Simulation summary

| compound | symmetry | theory | remark | result | lab value |
|---|---|---|---|---|---|
| Sr₆GeO₈ | Fm-3m | DFT (r2SCAN) | - | slope of Eg versus pressure 28.3 meV/GPa; calculated V(dE_g/dV) -2.75 eV; calculated aV (lowest direct gap) -2.52 eV; bulk modulus B 97.4 GPa | - |
| KCN | Pmmn | DFT (r2SCAN) | - | slope of Eg versus pressure -147 meV/GPa; calculated V(dE_g/dV) 2.51 eV; calculated aV (lowest direct gap) 1.57 eV; bulk modulus B 17.1 GPa | KCN (cubic, Fm-3m): bulk modulus 14.3 GPa (single crystal, 298 K, derived from single-crystal elastic constants) |
| C₅H₇N₃ | P2₁2₁2₁ | r2SCAN+rVV10 | - | slope of Eg versus pressure -68.2 meV/GPa; calculated V(dE_g/dV) 1.07 eV; calculated aV (lowest direct gap) 2.04 eV; bulk modulus B 15.7 GPa | - |
| Cs₃SnPSe₇ | P-1 | r2SCAN+rVV10 | - | slope of Eg versus pressure 8.0 meV/GPa; calculated V(dE_g/dV) -0.11 eV; bulk modulus B 13.9 GPa | - |
| Ba₂As₂O₇ | P-1 | DFT (r2SCAN) | - | slope of Eg versus pressure 62.4 meV/GPa; calculated V(dE_g/dV) -2.58 eV; calculated aV (lowest direct gap) -2.72 eV; bulk modulus B 41.3 GPa | - |
| MgAl6O10 | Cm | DFT (r2SCAN) | - | slope of Eg versus pressure 21.8 meV/GPa; calculated V(dE_g/dV) -4.47 eV; bulk modulus B 205 GPa | - |
| Ba₈Sb₄H₂O | I4/mmm | r2SCAN+rVV10 | - | slope of Eg versus pressure -46.3 meV/GPa; calculated V(dE_g/dV) 1.70 eV; calculated aV (lowest direct gap) 1.70 eV; bulk modulus B 36.6 GPa | - |
| FeInF₃ | I4/mcm | r2SCAN+U | - | slope of Eg versus pressure -13.7 meV/GPa; calculated V(dE_g/dV) 1.04 eV; calculated aV (lowest direct gap) 1.00 eV; relative change in magnetic moment per unit volumetric strain, (dM/M)/(dV/V) 0.06; bulk modulus B 75.8 GPa | - |
| Sc3InS6 | R3 | DFT (r2SCAN) | - | slope of Eg versus pressure -5.2 meV/GPa; calculated V(dE_g/dV) 0.45 eV; calculated aV (lowest direct gap) -0.67 eV; bulk modulus B 86.2 GPa | - |
| CaHf(AsO₄)₂ | I-4m2 | DFT (r2SCAN) | - | slope of Eg versus pressure 41.5 meV/GPa; calculated V(dE_g/dV) -6.19 eV; calculated aV (lowest direct gap) -6.01 eV; bulk modulus B 149 GPa | - |
| CsPrCdTe₃ | Cmcm | r2SCAN+rVV10 | 4f levels left out | slope of Eg versus pressure -115 meV/GPa; calculated V(dE_g/dV) 2.19 eV; calculated aV (lowest direct gap) 0.98 eV; bulk modulus B 18.9 GPa | - |
| C5H4CuO4 | P41212 | r2SCAN+rVV10 | - | slope of Eg versus pressure -7.8 meV/GPa; calculated V(dE_g/dV) 0.15 eV; calculated aV (lowest direct gap) 0.15 eV; relative change in magnetic moment per unit volumetric strain, (dM/M)/(dV/V) 0.02; bulk modulus B 18.9 GPa | - |
| Gd5V2O12 | C2 | r2SCAN+U | - | slope of Eg versus pressure -15.0 meV/GPa; calculated V(dE_g/dV) 2.29 eV; relative change in magnetic moment per unit volumetric strain, (dM/M)/(dV/V) 0.02; bulk modulus B 153 GPa | - |
| Mg₂TeSe | I-42d | r2SCAN+rVV10 | - | slope of Eg versus pressure 104 meV/GPa; calculated V(dE_g/dV) -4.62 eV; calculated aV (lowest direct gap) -4.62 eV; bulk modulus B 44.4 GPa | - |
| Na₂MnGe₂Se₆ | I4/mcm | r2SCAN+rVV10 | - | slope of Eg versus pressure -50.2 meV/GPa; calculated V(dE_g/dV) 1.03 eV; calculated aV (lowest direct gap) 0.90 eV; relative change in magnetic moment per unit volumetric strain, (dM/M)/(dV/V) 0.05; bulk modulus B 20.6 GPa | - |
| RbLaMo₂O₈ | P4/nnc | DFT (r2SCAN) | - | slope of Eg versus pressure -52.6 meV/GPa; calculated V(dE_g/dV) 2.25 eV; calculated aV (lowest direct gap) 2.84 eV; bulk modulus B 42.8 GPa | - |